First-principles data

the reaction N2H4* → NH2NH* + H* on Ir(111) precovered with 1.2 (EtCp) per nm² (1.61 nm² cell) was studied in r²SCAN+rVV10//rev-vdW-DF2 (remark: the same calculation in rev-vdW-DF2 missed its lab check on clean surfaces' barriers; the clean surface's cell may differ in width), where its ΔETS relative to the clean surface (gas-phase reference for both) equals 0.38 eV.

The reaction O-H* + SiH4 → O-SiH3* + H2 (first ligand exchange) on hydroxylated monoclinic HfO2(-111), with 2.3 terminal OH and 2.3 bridging OH per nm² (1.31 nm² cell) was studied in rev-vdW-DF2//r²SCAN+rVV10 (remark: r2SCAN+rVV10 missed its lab check on barriers; the saddle may be that of another motion), where its barrier height ΔE‡ referenced to the adsorbed reactant state equals 0.48 eV, its ETS relative to the separated reactants equals 0.25 eV, its transition-state energy relative to the adsorbed products equals 1.29 eV and its overall activation energy (maximum energy increase from any state to any later state, including desorption) equals 0.48 eV.

interstitial N diffusion along the (011) twin boundary in MnP-type NiSi was studied in DFT-PBEsol (remark: not checked against measurements; some host atoms leave their sites in the lowest form), where its ΔE_seg (reference: same defect in bulk NiSi, negative = segregation favored) equals -0.41 eV.

Within CCSD(T)//ωB97X-D3(BJ), gaseous Pt(CO)2(NCMe) (name: (acetonitrile)dicarbonylplatinum) (remark: not checked against measurements) is found to have a vertical ionization energy of 8.91 eV, an adiabatic IP (cation undergoes rearrangement) of 7.27 eV, an electron affinity (vertical) of 0.14 eV and an anion vertical detachment energy (anion consists of loosely bound fragments) of 1.31 eV.

Ta2Si [I4/mcm, no. 140] was studied in PBEsol on rescaled r²SCAN geometries (remark: not checked against measurements), where its bulk ballistic conductance per unit area along [001] at 300 K equals 0.501 ×10¹⁵ S/m².

Within RPBE//rev-vdW-DF2, the elementary step Mo(acac)2* + H* → Mo(acac)* + acacH* over Mo(111) (Hacac: acetylacetone (enol), acac: acetylacetonate) (remark: a much lower path may exist; only an estimate, as no saddle converged) is found to have an activation energy Ea (reference: reactants adsorbed separately) of 4.44 eV.

An O atom (bonded to 2 In and 1 Ga; 2.98 Å from the defect) at an O vacancy holding one H (charge +1; as H on metal; the missing O was bonded to 3 In and 1 Zn; nearest metals Zn at 1.9 Å, In at 2.1 Å, In at 2.2 Å, In at 2.8 Å and Zn at 3.0 Å) in amorphous In-Ga-Zn-O (In:Ga:Zn = 5:1:3) was studied in LAK on r²SCAN geometries (remark: such values missed their lab check; a learned potential made the glass), where its ¹⁷O C_Q equals 5.64 MHz.

Within hybrid DFT (HSE06), interstitial O near the interface of amorphous Al2O3 on amorphous SiO2 (0.9 Å into the amorphous Al2O3 from interface 2, bonded to 4 Al at charge +2, bonded to 4 Al at charge -2) (remark: one site in one model; a metastable level; the defect moves or rebonds away from this site; a charge may be bound only by the small cell; this method missed its lab check; includes rebonding) is found to have a configuration-coordinate difference ΔQ between the 0 and -1 charge states of 7.7 amu^½ Å.

A C atom (in C2H5Zn; bonded to 3 H and C) of reacted ZnEt2 (split into C2H5Zn (on N) and C2H5 (on Si)) on bare β-Si3N4(10-10) (coverage 0.76 per nm²) was studied in HSE06 ΔSCF on r²SCAN+rVV10 geometries (remark: its lab check passed, but had no case like this; other products may be lower), where its C 1s core-level binding energy (CLBE, from the surface's pre-adsorption vacuum level, aligned to one measured peak) equals 289.89 eV.

The ligand transfer F* + BBr3 → Br* + BFBr2, which hands Br to a top Si atom (originally bonded to 3 O and 1 F) on amorphous SiO2 film surface carrying 4.1 fluorine atoms per nm² (A = 1.45 nm² per surface cell) was studied in transition-state theory on RPBE//r²SCAN+rVV10 (remark: r2SCAN+rVV10 missed its lab check on barriers; one patch of a glass that a learned potential made; the surface is metastable, as it has a lower form), where its base-10 logarithm of the forward rate per unoccupied site in s⁻¹, from the gas at 1 Torr, 150 °C equals -22.1, its base-10 logarithm of the forward rate per unoccupied site in s⁻¹, from the gas at 1 Torr, 250 °C equals -17.8 and its base-10 logarithm of the forward rate per unoccupied site in s⁻¹, from the gas at 1 Torr, 350 °C equals -14.9.

phosphorus impurity diffusion along the Σ7 [-111](321) STGB of FCC rhodium was studied in DFT-PBEsol (remark: the same calculation in r2SCAN missed its lab check), where its ΔE_sub of P relative to the most stable P state there equals 0.00 eV, its energy of the P–vacancy pair on the Rh lattice sites above the P ground-state configuration there equals 0.81 eV and its relative stability of the P interstitial/interstitialcy (energy above the lowest-energy P state there) equals 0.01 eV.

Na(Ga) in zinc blende GaAs [F-43m, no. 216] (spin state with total moment 0 μB for defect charge 0 and 1 μB for defect charge -1) was studied in HISS (remark: the spin is unsure; may be a broken-symmetry spin state; such values missed their lab check), where its effective vibrational energy ħΩ of the charge 0 state along the 0/-1 configuration coordinate equals 11 meV, its E(q = -1, Req of q = 0) − E(q = -1, Req of q = -1) equals 0.30 eV, its mean number of phonons emitted (Huang–Rhys factor) on relaxing in charge state -1 from the charge 0 geometry equals 25, its effective vibrational energy ħΩ of the charge -1 state along the 0/-1 configuration coordinate equals 12 meV and its emission linewidth at 0 K for electron capture by the 0 charge state equals 0.12 eV.

Within DFT (r2SCAN), an ordered alloy with gold at a site fraction x = 1/16 on the copper sublattice of Cu [Fm-3m, no. 225] (neutral Im-3m Cu15Au cell, [110] uniaxial tensile loading, all other stresses relaxed to zero) is found to have a lateral strain ε_lat parallel to [001] at 10% axial extension of -9.9 %.

Within r²SCAN-D4/SMD//B3LYP-D4, the aqueous cleavage of the Al-As bond of Al(OH)2(H2O)-AsH2 (a cluster model of AlAs) by HBr (3 further explicit waters, etchant at 1 mol/L, its parts already together, direct path with no adduct) (remark: this method missed its lab check; includes the metal's uptake of water; the metal may hold too few waters) is found to have a G_rel of the reactant complex (RC) at 25 °C, with the infinitely separated reactants set to zero of -25.4 kJ/mol, a TS1 Gibbs energy minus the sum of the isolated reactant Gibbs energies (H transfer, T = 25 °C) of 10.2 kJ/mol, a free-energy change at 25 °C from the separated reactants to the intermediate with the bond unbroken and no new group besides water on the metal of -68.0 kJ/mol, a free-energy barrier height of TS2 vs. free reactants (Al–Br made, Al–As broken), 25 °C of -27.9 kJ/mol and a Gibbs free energy change from the separated reactants to the product complex at 25 °C of -79.5 kJ/mol.

the third transition state of the In-Sb cleavage reaction in the aqueous etching of InSb by HBr (modeled with the In(OH)2(H2O)-SbH2 cluster) (3 further explicit waters, etchant at 1 mol/L, its parts already together, a path on which the metal first binds the new group; at this point: In-Sb breaks) was studied in ωB97M-V/SMD//B3LYP-D4, where its Wiberg bond order between the central In and the leaving Sb equals 0.26, its IAO atomic charge at the In centre equals 1.35 e and its IAO charge q(Sb) of the leaving atom equals 0.44 e.

Within PBE0-D3(BJ) on r²SCAN+rVV10 geometries, one Ne atom in TiSi2O6 glass (at one cell's bottleneck, in a ring of 1 Ti, 7 Si and 8 O atoms, centred 1.75 Å from the nearest atom of the undisturbed glass, closest contact Ne to O 2.46 Å) (remark: not checked against measurements; a learned potential made the glass) is found to have a permeation barrier (highest point on the lowest-barrier path through the glass, relative to the free gas) of 0.46 eV and a migration energy Em (deepest site to the peak of the lowest-barrier path across the glass) of 0.54 eV.

Within r²SCAN+rVV10//rev-vdW-DF2, the reaction Ru(acac)3* → Ru(CH3C(O)CHC(CH2)O)(acac)2* + H* on Ru(0001) precovered with 23.9 B per nm² (1.59 nm² cell, acac: acetylacetonate) (remark: the same calculation in rev-vdW-DF2 missed its lab check on clean surfaces' barriers; the surface itself rearranges; the layer rearranges into a lower form than its reference; the search may have missed a lower arrangement of the layer) is found to have an activation energy (Ea) relative to the adsorbed reactant state of 1.35 eV, an Ea,app (from the gas-phase reactant) of -0.64 eV and a ΔETS relative to the clean surface (gas-phase reference for both) of 3.10 eV.

The reaction GeH3SiH3(g) + H* → SiH3* + GeH4(g) (exchange with a surface group; the molecule's Si atom gives one of its own H atoms to the leaving group, and takes the surface's) at a surface Ge atom on hydrogen-passivated germanium (001) surface with 2×1 periodicity (lateral cell area of 2.56 nm²) was studied in HSE06-D3(BJ)//r²SCAN+rVV10 (remark: not checked against measurements; a higher saddle may lie on the way; a lower path may exist), where its forward reaction barrier from the adsorbed state equals 2.33 eV, its transition state energy with respect to the isolated reactants equals 1.76 eV, its barrier for the back reaction of the adsorbed products equals 2.42 eV and its overall activation energy, largest rise from any state to a later one, with desorption included equals 2.33 eV.

Mo substituting for Al at the Al3Sc(111)/N-terminated WC-type TaN(0001) coincidence interface (0.87 nm² of interface per solute atom, surface cell ratio 1:4, relative rotation 0°, residual TaN strain -1.6% / -1.6%) was studied in RPBE (remark: not checked against measurements; an idealized interface, with no sites tried inside the TaN; a lower, rearranged form isn't counted), where its minimum segregation energy over all sites, relative to a substitutional site in bulk Al3Sc (negative if bound) equals -0.20 eV.

Within rev-vdW-DF2, the reaction CH3NC(CH2)NCH3* → CH3NCNCH3* + CH2* on Si-terminated CoSi2(111) precovered with 5.4 Cl per nm² (1.12 nm² cell) (remark: the layer has a lower arrangement that the search missed; the surface itself rearranges; counts from the reactant's rearranged layer; the barrier may be too low, as DFT didn't follow the whole path) is found to have a C–C distance at the transition state (breaking bond) of 2.42 Å, an imaginary frequency of the transition state (magnitude, rigid slab) of 248 cm^-1, a net atomic Bader charges summed over the adsorbate in the transition state of -1.99 e and a change in forward activation energy on including zero-point energy of -0.09 eV.

Within DFT-PBEsol, Ni substituting for Al at the Σ3 (111)[1-10] symmetric tilt grain boundary in CsCl-type RuAl (6.49 at/nm² of solute) (remark: the functionals differ on the solute's moment) is found to have a m_Ni, magnetic moment of the Ni solute of 0.00 μB.

Within PBEsol on HSE06 geometries, H(i)–H(i) in θ-Al2O3 (charge +1, spin 1/2, about C1 symmetry, nucleus: O with 4 Al at 1.82 to 2.00 Å, 2.25 Å from the atom with the most spin) (remark: this charge is never the stable one) is found to have a ¹⁷O A_iso of -22.6 MHz, an A_dip(¹⁷O) (A∥ = A_iso + 2A_dip) of -5.25 MHz, a ¹⁷O quadrupolar coupling constant CQ of -0.80 MHz and a N↑ − N↓ in the atom's Voronoi cell of 0.031 electrons.

Within LAK on r²SCAN geometries, the nearest metal to an H on metal at an O vacancy holding one H (charge +1) in amorphous In-Ga-Zn-O (In:Ga:Zn = 1:2:1) (remark: such values missed their lab check; a learned potential made the glass; some sites include a lasting rearrangement of the glass) is found to have a ⁷¹Ga QCC magnitude (C_Q), max. of 18 sites where the metal is Ga of 32.4 MHz, a 1σ scatter in the magnitude of C_Q(⁷¹Ga) over 18 sites occupied by Ga of 8.3 MHz, a site-averaged size of the nuclear quadrupole coupling constant C_Q of ⁷¹Ga over 15 sites with 3 O and 1 H neighbors of 21.3 MHz and a site-averaged size of the nuclear quadrupole coupling constant C_Q of ⁷¹Ga over 3 sites with 4 O and 1 H neighbors of 18.4 MHz.

An ordered monolayer of the phosphonic acid C6H6F9O3P (R-PO(OH)2 → RPO3H* + ½ H2, R = 1H,1H,2H,2H-perfluorohexyl) on clean gold (111) surface was studied in r²SCAN+rVV10 on rev-vdW-DF2 geometries (remark: this kind of calculation missed its lab check; without the herringbone reconstruction), where its SAM packing density with the lowest energy per adsorbate (2.29 vs 2.75 vs 3.43) equals 3.43 molecules/nm².